Simulation summary

AlN [P63mc], Al-site Be at an a-type TED, Burgers vector 1/3⟨11-20⟩, line along [0001], glide plane (1-100), core structure: 4 ring, one defect per 10.0 Å of line by r²SCAN → Be nearest-neighbour distance at the dislocation core (q = -1) 1.62 Å, Löwdin atomic charge of Be at the dislocation core (defect charge state -1) 1.59 e, distance of the lowest-energy site from the dislocation core centre, charge state -1 2.4 Å, ΔV/V (Voronoi) of its most favorable site in the clean core (q = -1) -0.9 %